{"formula": "V_O + N near the interface of a-Al2O3 on bixbyite In2O3(001)", "case": "0.1 angstroms inside the Al2O3 (amorphous) from interface 1", "xc": "HSE06", "remark": "one site in one model; a metastable level; includes a wider rearrangement of the stack; this method missed its lab check", "transition level above valence band of bixbyite In2O3 (+1/0) [eV]": 2.27}